DFT results

With r2SCAN, we obtain for Gd-substituted polar orthorhombic ZrO$_2$ with Gd on 6.25% of cation sites and 1.56% of the O sites vacant to compensate it ((001) film, +3% biaxial strain, one Zr$_{30}$Gd$_2$O$_{63}$ SQS, lowest-barrier unconstrained switching path found, 32 f.u.) (remark: not checked against measurements; the path passes a structure below both polar states) a switching barrier E$_b$ of 1.5 meV per formula unit.
Calculations on Ge on Zr's site in monoclinic ZrO2 (space group P21/c) (net spin 1 μB at charge -1 and 0 μB at charge -2) with DD-r²SCAN (remark: one charge is never the lowest (negative U); the host also self-traps holes; such values missed their lab check) yield a vertical transition energy for radiative hole capture, initial charge state -2 of 2.80 eV and a Franck-Condon photoionization energy for hole release from charge -1 of 5.15 eV.
Calculations on a pair of neutral Ni and Hf atoms in vacuum (different orbitals for different spins, lowest state found) with scalar-relativistic r²SCAN yield a 2M_S at R = 0.3 Å of 4, a 2M_S at R = 0.35 Å of 4, a 2M_S at R = 0.4 Å of 4, a 2M_S at R = 0.45 Å of 4, a 2M_S at R = 0.5 Å of 4 and a 2M_S at R = 0.6 Å of 4.
With HSE06, we obtain for the C_O substitution in the Mo(110)/amorphous SiO$_2$/Mo(110) sandwich containing 1.8 extra O per nm² (amorphous SiO$_2$ region, 9.0 Å away from the last atomic plane of the electrode at interface 1, bonded to 2×Si, 8.9×10¹³ cm⁻²) (remark: one site in one model; includes a wider rearrangement of the stack; not checked against measurements) a formation energy for an electron chemical potential equal to the electrode Fermi level, using graphite and gas-phase O$_2$ molecules as references of 8.04 eV.
With r²SCAN+rVV10, we obtain for the etch step (*Si)GeCl3 + *Si-Cl → *Si-*Si + GeCl4(g), where the two that stay were already bonded before the step (GeCl4 leaving, with a neighbour's Cl; once the site has reacted with 2 Cl2) on Si$_{0.5}$Ge$_{0.5}$(100) 2×1 with a single Cl bonded to each dimer atom (starting geometry around one Ge atom: Ge-Cl bonds of 2.17, 2.17 and 2.17 Å, Ge-Si bond of 2.52 Å, in a cell of 1.22 nm²) (remark: this method missed its lab check on barriers; a lower path may exist; includes the strain of a crowded layer; one random arrangement of the alloy) a kinetic barrier of 0.51 eV, an E$_a$,rev (from the adsorbed products) of 0.50 eV and an overall energy barrier, desorption included (largest energy rise from any state to any later state) of 0.51 eV.
With r2SCAN, we obtain for a Ga atom (bonded to 4 O; 3.51 Å from the defect) at interstitial H (charge -1; as H on metal; nearest metals In at 1.8 Å, In at 2.3 Å, Ga at 3.2 Å, Zn at 3.5 Å and Ga at 3.5 Å) in low-density a-InGaZnO$_4$ model with ρ = 5.53 g·cm⁻³ (remark: such values missed their lab check; a learned potential made the glass; usually not the lowest form at this charge) a ⁷¹Ga quadrupolar coupling constant C_Q of 14.4 MHz and an asymmetry η$_Q$ of the quadrupole coupling tensor of 0.69.
Calculations on thermal ALD growth of Rh on the Rh(211) surface by alternating (η5-C5H5)Rh(η4-C4H6) and H$_2$ pulses (doses: 10 Pa for 2 s then 100 Pa for 10 s, with 5 s purges) with a mean-field microkinetic model on RPBE//rev-vdW-DF2 (worse than guessing on published processes) (remark: this model missed its lab check; every site acts as a step edge in the model; the precursor already loosens a ligand as it lands; the model has no sink for the precursor's carbon, so any that stays limits growth; no sign that the precursor is stable; the window has gaps) yield an ALD process window, max. temperature (50–400 °C scanned) of 400 °C.
Calculations on an isolated pair of neutral Li and Te atoms (lowest electronic state found, relative to the separate atoms) with scalar-relativistic CCSD(T) (remark: not checked against measurements) yield a pair interaction energy at an interatomic distance of 1.4 Å of 7.531 eV, a pair interaction energy at an interatomic distance of 1.5 Å of 4.711 eV, a pair interaction energy at an interatomic distance of 1.6 Å of 2.648 eV, a pair interaction energy at an interatomic distance of 1.8 Å of 0.090 eV and a pair interaction energy at an interatomic distance of 2 Å of -1.492 eV.
Calculations on the gas-phase ligand exchange NbI5 + AlH(CH3)2 → NbHI4 + Al(CH3)2I with PBE0-D3(BJ)//ωB97X-D3(BJ) (remark: not checked against measurements) yield a 298 K reaction enthalpy of -78.1 kJ mol⁻¹.
Calculations on the aqueous cleavage of the Si-O bond of Si(CH3)3-OSiH3 (a cluster model of a low-k organosilicate) by HF (3 further explicit waters, etchant at 1 mol/L, associative path) with ωB97M-V/C-PCM//B3LYP-D4 (remark: this method missed its lab check; in ωB97M-V/SMD it lies below a neighboring minimum, so is no barrier from that side) yield a G$_{rel}$ of the 1st TS (Si–F formation with 2-fold H transfer, 25 °C, separated reactants as reference) of 120.4 kJ mol⁻¹ and a relative Gibbs energy of TS2 at 25 °C (Si-O cleavage and 2 H transfers, separated reactants set to zero) of 117.5 kJ mol⁻¹.
With r²SCAN+rVV10, we obtain for the etch step (*Ge)2(*GeH)GeH + N2O(g) → (*Ge)(*GeH)GeH-O-*Ge + N2(g) (N2O inserting O into the Ge-Ge back bond) on Ge(100)-(2×1):H with one H on each dimer atom (1.28 nm² supercell) (remark: not checked against measurements) an adsorption energy of the unreacted molecule (negative = exothermic) of -0.19 eV.
Calculations on B1 MgO with 2 substitutional Be on the Mg sublattice per 16-formula-unit supercell (single SQS, (001) film coherently strained to VN, space group P1) with r²SCAN+rVV10 (remark: not checked against measurements) yield a strain energy E$_{strain}$ relative to the zero-stress cell of 10.8 meV per formula unit, an average in-plane normal stress (positive in tension) of -5.6 GPa and a biaxial strain ε (ε > 0 for tension) of -1.76 %.
With PBEsol on r²SCAN geometries, we obtain for W substituted at the Ru position in non-crystalline Ru$_{80}$P$_{20}$ (averaged over sites) (remark: the same calculation in r2SCAN missed its lab check; a learned potential made the glass; sites were chosen for an easy hop of the host's atom) an activation energy of the vacancy hop relative to that of Ru itself (difference in barriers minus vacancy binding) of -0.28 eV.
Calculations on polar orthorhombic (Pca21) ZrO2 with Sr on 3.12% of the cation sites and compensating vacancies on 1.56% of the O sites ((111) film at -1% biaxial strain, one quasi-random Zr31SrO63 cell, single domain, axis 1 the long one and 3 along the polarization as counted from fluorite) with r2SCAN (remark: not checked against measurements) yield an elastic modulus C44 of 84 GPa, an elastic modulus C55 of 81 GPa and an elastic modulus C66 of 114 GPa.
With r2SCAN, we obtain for an O atom (neighbours Ga at 1.86 Å (which has 4 O), Ga at 1.94 Å (5 O), Ga at 2.13 Å (5 O), Zn at 2.17 Å (5 O); 3.79 Å from the defect) at an O vacancy holding one H (charge +1; as H on metal; the missing O was bonded to 1 In, 1 Ga and 2 Zn; nearest metals In at 1.9 Å, Zn at 2.0 Å, Zn at 2.1 Å, Ga at 2.2 Å and Ga at 3.6 Å) in amorphous 2:1:1 indium-gallium-zinc oxide (remark: not checked against measurements; a learned potential made the glass; without the cell's charged background, about 0.2 eV higher per unit of positive charge; with the core hole its sign may differ) an O 1s binding energy shift without final-state effects, relative to the O average in the defect-free film of 0.05 eV and an initial-state O 1s core-level binding energy shift relative to the same atom in the defect-free structure of -0.53 eV.
Calculations on a substitutional C impurity at the O site (C$_{O}$) in hafnium zirconate (space group Pc, monoclinic) (polar orthorhombic phase, Hf and Zr in alternate (001) planes, charge +2, at a 4-fold site of O, C1 symmetry, local vibrational mode: the highest of 2, mainly a stretch of O-C) with PBEsol at r²SCAN's lattice (remark: its lab check passed, but had no case like this) yield a harmonic frequency of 869 1/cm.